First-principles data

When the band of the bend of OH bonded to Mo (mixed with the bend of OH bonded to Si; one mode per cell) at the reacting site after the step O-MoCl4* + H2O → O-MoCl3(OH)* + HCl (earlier: MoCl5 binds at O-H and loses Cl as HCl) on (101) surface of α-cristobalite SiO2 with 4.9 Q³ silanols/nm² (cell area 1.6 nm²) is calculated with rev-vdW-DF2 (remark: such values missed their lab check in r2SCAN+rVV10; the product may have lower forms), the harmonic normal-mode frequency is 1160 cm^-1.

When a free-standing (110) slab of tetragonal (P42/nmc) HfO2 with 6 cation layers (Miller indices referred to a 3.6 × 3.6 × 5.2 Å cell, 1 H2O adsorbed per 26 Å² surface cell on each side) is calculated with r2SCAN+rVV10 (remark: not checked against measurements; it may have no barrier to the lower form; only metastable), the magnitude of the in-plane relative cation–anion displacement in the middle of the slab is 0.034 Å and the magnitude of the cation off-centring relative to the anions, perpendicular to the surface, at the centre of the film is 0.003 Å.

When an O atom (bonded to 2 Ga and 1 Zn; 3.45 Å from the defect) at interstitial H (charge -1; as a hydroxyl; nearest metals Ga at 2.3 Å, In at 2.4 Å, Ga at 2.4 Å, Ga at 2.6 Å and In at 3.0 Å) in InGaZnO4 (amorphous) is calculated with r2SCAN (remark: such values missed their lab check; a learned potential made the glass; metals trap two of the electrons, and in HSE06 such forms are almost never as stable as charge +1; includes a lasting rearrangement of the glass), the ¹⁷O NMR quadrupolar coupling parameter C_Q is 4.76 MHz and the quadrupolar asymmetry parameter ηQ is 0.73.

We ran ωB97X-D3(BJ) on gaseous GaCl2(SMe)⁺ (doublet, cation of: dichloro(methanethiolato)gallium) and found that its zero-point energy EZP is 1.116 eV, its harmonic frequency of the softest vibrational mode is 21 cm^-1 and its highest harmonic frequency is 3199 cm^-1.

We ran DD-PBE0 on HSE06 geometries on Zr on the Al site in sapphire (Al2O3) (charge -1, spin 1, about C3 symmetry, nucleus: Al with 6 O at 1.84 to 1.97 Å, 4.76 Å from the atom with the most spin, mean of 3 alike) (remark: the isotropic part lacks core polarization) and found that its isotropic component of the aluminum-27 hyperfine interaction is 2.46 MHz and its axial hyperfine coupling constant b of ²⁷Al with A∥ = a + 2b is 0.25 MHz.

In the lab, VSi2 (P6222) shows a work function of 3.2 eV (298 K). We ran rev-vdW-DF2 on a VSi2(10-12) slab (P6222) (outer planes as cut: VSi/V/VSi/Si at depths of 0.0/0.4/0.8/1.2 Å) (remark: not checked against measurements) and found that its work function φ is 4.24 eV.

When the reaction N-TaCl4* + NH3 → N-TaCl3(NH2)* + HCl (co-reactant's ligand exchange; following N-H* + TaCl5 → N-TaCl4* + HCl; the grafted Ta is bonded to one N of the surface; one surface proton has also moved) on β-Si3N4(0001) bearing 6.0 NH2 groups and 6.0 NH groups per nm² (1.50 nm² surface cell) is calculated with transition-state theory on ωB97M-V//r2SCAN+rVV10 (remark: r2SCAN+rVV10 missed its lab check on barriers; the products lie above the transition state; the saddle may be that of another motion), the log10 of the rate in s⁻¹ per unoccupied site for gas-phase reactant at 1 Torr crossing the barrier at 200 °C is -2.6, the log10 of the rate in s⁻¹ per unoccupied site for gas-phase reactant at 1 Torr crossing the barrier at 300 °C is -1.9, the log10 of the rate in s⁻¹ per unoccupied site for gas-phase reactant at 1 Torr crossing the barrier at 400 °C is -1.3, the log10 of the surface reaction rate constant in s⁻¹, starting from the adsorbed state, at 100 °C is -5.0, the log10 of the surface reaction rate constant in s⁻¹, starting from the adsorbed state, at 200 °C is -1.5 and the log10 of the surface reaction rate constant in s⁻¹, starting from the adsorbed state, at 300 °C is 0.8.

We ran r2SCAN-D4//ωB97X-D3(BJ) on the gas-phase dissociative electron attachment e⁻ + TeO2(OH) → TeO(OH) + O⁻ (remark: not checked against measurements) and found that its thermodynamic energy threshold E_thr at 0 K is 1.20 eV.